First-principles data

Compound  Symmetry  Case  Theory  Remark  Result  experimental value
cobalt metal  #229  -  MEAM (force field)  -  longitudinal speed of sound in a polycrystal 5.849 km/s; transverse speed of sound in a polycrystal 2.993 km/s; elastic Debye temperature 448.0 K  Co (P63/mmc): longitudinal speed of sound = 5.88 km/s (293 K), transverse speed of sound = 3.04 km/s; Co (hex, P63/mmc): Debye temperature = 385 K
GdTh2Fe9  #160  -  PET-OMat-S (machine-learned potential)  -  volume 15.6 Å³ per atom  -
Ti4C3N  #166  (11-20)-oriented surface, 7.6 Å film  PET-MAD-S 1.6 (machine-learned potential)  -  surface energy 3.81 J/m²  -
ordered Sc0.2In0.6Al0.2N  #160  carbon dopant on a nitrogen site (site 5 of 5), 1 in 15  PBEsol  -  lattice constant a 3.444 Å; lattice constant c 41.83 Å; mean distance from the doped site to its 4 nearest neighbours 2.141 Å; change in volume per atom 0.750 %  -
zinc-blende cadmium(II) selenide  #216  (110)-oriented surface, 11.0 Å film  HSE06@PBE  -  ionization potential 6.22 eV  CdSe (phase not stated): ionisation energy = 6.62 eV (single crystal, (110) face, 1x1 surface)
InGa5P3As3  #157  -  PBE  -  computed smallest direct gap 0.364 eV  -
Cu2CdGeTe4  #5  phosphorus dopant on a tellurium site (site 1 of 2), under +0.75% of biaxial strain in the (110) plane, 1 in 20  PBEsol  doubtful: it includes the strain energy of another functional's geometry  substitution energy 0.60 eV  -
TaWMo2Si8  #47  neutral tantalum-on-silicon antisite (next to 4 Mo, 5 Si and 1 Ta), 24-atom cell  r2SCAN  -  mean outward shift of the defect site's first shell of neighbours 0.042 Å; largest shift of a host atom 0.050 Å  -